Computed values

Compound; Space group; Method; Result
Mg3Ag5; P4/mmm; DFT (r2SCAN); "number of electrons in occupied 4d states per Ag atom 9.9; centre of gravity of the occupied Ag 4d states with respect to the Fermi energy -5.16 eV"
RbLiPbS2; C2/m; r2SCAN+rVV10; "number of electrons in occupied 4p states per Rb atom 6.0; occupied Rb 4p band center relative to the valence band maximum -10.59 eV; number of electrons in occupied 6s states per Pb atom 1.8; occupied Pb 6s band center relative to the valence band maximum -6.91 eV; number of electrons in occupied 6p states per Pb atom 1.8; number of electrons in occupied 3p states per S atom 5.0"
Sr2ErReO6; Fm-3m; DFT (r2SCAN); "number of electrons in occupied 5d states per Er atom 1.4; centre of gravity of the occupied Er 5d states with respect to the Fermi energy -5.20 eV; number of electrons in occupied 5d states per Re atom 4.3; centre of gravity of the occupied Re 5d states with respect to the Fermi energy -5.25 eV; number of electrons in occupied 2p states per O atom 5.0; centre of gravity of the occupied O 2p states with respect to the Fermi energy -4.67 eV"
Ta5Co4P4; I4/m; DFT (r2SCAN); "number of electrons in occupied 5d states per Ta atom 4.2; centre of gravity of the occupied Ta 5d states with respect to the Fermi energy -3.39 eV; number of electrons in occupied 3d states per Co atom 7.9; centre of gravity of the occupied Co 3d states with respect to the Fermi energy -2.30 eV; number of electrons in occupied 3p states per P atom 3.6; centre of gravity of the occupied P 3p states with respect to the Fermi energy -5.94 eV"
Ba4Pt2Bi5; P2/m; r2SCAN+rVV10; "number of electrons in occupied 5p states per Ba atom 6.0; centre of gravity of the occupied Ba 5p states with respect to the Fermi energy -13.74 eV; number of electrons in occupied 5d states per Pt atom 9.3; centre of gravity of the occupied Pt 5d states with respect to the Fermi energy -2.75 eV; number of electrons in occupied 6s states per Bi atom 1.8; centre of gravity of the occupied Bi 6s states with respect to the Fermi energy -10.65 eV"
Ti3Ta3N; Fd-3m; DFT (r2SCAN); "number of electrons in occupied 3d states per Ti atom 2.7; centre of gravity of the occupied Ti 3d states with respect to the Fermi energy -1.58 eV; number of electrons in occupied 5d states per Ta atom 4.2; centre of gravity of the occupied Ta 5d states with respect to the Fermi energy -1.82 eV; number of electrons in occupied 2p states per N atom 4.2; centre of gravity of the occupied N 2p states with respect to the Fermi energy -4.32 eV"
Sr2Pt4Ga3Sn; P-4m2; DFT (r2SCAN); "number of electrons in occupied 5s states per Sn atom 1.4; centre of gravity of the occupied Sn 5s states with respect to the Fermi energy -7.79 eV; number of electrons in occupied 5p states per Sn atom 2.8; centre of gravity of the occupied Sn 5p states with respect to the Fermi energy -3.48 eV"
ScFeRuSi2; I-4m2; DFT (r2SCAN); "number of electrons in occupied 3p states per Si atom 3.1; centre of gravity of the occupied Si 3p states with respect to the Fermi energy -3.91 eV"
Sr4MnSn3O12; Im-3m; r2SCAN+U; "number of electrons in occupied 2p states per O atom 5.2; occupied O 2p band center relative to the valence band maximum -2.16 eV"
Ba2BiInSe5; Cmc21; r2SCAN+rVV10; "number of electrons in occupied 5p states per Ba atom 6.0; occupied Ba 5p band center relative to the valence band maximum -12.33 eV; number of electrons in occupied 6s states per Bi atom 2.0; occupied Bi 6s band center relative to the valence band maximum -9.90 eV; number of electrons in occupied 6p states per Bi atom 2.3; number of electrons in occupied 5s states per In atom 1.0"
Hf3Zr2In2; C2/m; DFT (r2SCAN); "number of electrons in occupied 5p states per In atom 2.4; centre of gravity of the occupied In 5p states with respect to the Fermi energy -2.45 eV"
TlMnF4; C2/c; r2SCAN+U; "number of electrons in occupied 6s states per Tl atom 1.8; occupied Tl 6s band center relative to the valence band maximum -2.36 eV; number of electrons in occupied 6p states per Tl atom 0.4; occupied Tl 6p band center relative to the valence band maximum -3.70 eV; number of electrons in occupied 3d states per Mn atom 4.8; occupied Mn 3d band center relative to the valence band maximum -3.60 eV"
Na2YbP2O7; P-1; DFT (r2SCAN); "number of electrons in occupied 5d states per Yb atom 0.8; occupied Yb 5d band center relative to the valence band maximum -8.40 eV; number of electrons in occupied 4f states per Yb atom 13.9; occupied Yb 4f band center relative to the valence band maximum -0.06 eV; number of electrons in occupied 3p states per P atom 1.0; occupied P 3p band center relative to the valence band maximum -10.09 eV"
SrBeAsF; P4/nmm; DFT (r2SCAN); "number of electrons in occupied 4s states per As atom 1.4; occupied As 4s band center relative to the valence band maximum -10.42 eV; number of electrons in occupied 4p states per As atom 4.1; occupied As 4p band center relative to the valence band maximum -2.48 eV; number of electrons in occupied 2p states per F atom 5.8; occupied F 2p band center relative to the valence band maximum -6.00 eV"
Cs2GeCl6; Fm-3m; r2SCAN+rVV10; "number of electrons in occupied 5p states per Cs atom 6.0; occupied Cs 5p band center relative to the valence band maximum -5.67 eV; number of electrons in occupied 4s states per Ge atom 1.1; occupied Ge 4s band center relative to the valence band maximum -8.97 eV; number of electrons in occupied 4p states per Ge atom 2.0; number of electrons in occupied 3p states per Cl atom 5.5"
Ba3Ca; P4/mmm; DFT (r2SCAN); "number of electrons in occupied 5p states per Ba atom 6.0; centre of gravity of the occupied Ba 5p states with respect to the Fermi energy -14.63 eV"